Simulation summary

Q: What does DFT (r2SCAN) give for a N-on-C substitution (site 1 of 2) in Ta4GaC3 in #194 (dopant: N, 5.56%)?
A: The cell length a is 3.137 angstrom, the unit cell dimension c is 23.81 angstrom, the avg. dopant–NN distance (6 neighbors) is 2.287 angstrom and the relative change in volume per atom is -0.004 %.

Q: What does DFT (r2SCAN) give for a P-on-N substitution in K2N2F in #2 (1 out of 14)?
A: The cell length a is 3.793 angstrom, the lattice constant b is 4.007 angstrom, the unit cell dimension c is 7.361 angstrom, the average distance from the dopant site to its nearest neighbor is 1.577 angstrom and the relative change in volume per atom is 3.669 %.

Task: estimate the DFT (r2SCAN) result for Rb2Na2ThO4 in C2/m.
Answer: cell length a 13.11 angstrom, lattice constant b 3.766 angstrom and unit cell dimension c 9.224 angstrom

Q: What does DFT (r2SCAN) give for Sb substituting for Sn (next to 3 Ag and 6 Lu) in LuAgSn in P31m (1 in 9)?
A: The cell length a is 7.248 angstrom, the unit cell dimension c is 4.451 angstrom, the avg. dopant–NN distance (9 neighbors) is 3.021 angstrom and the relative change in volume per atom is -0.061 %.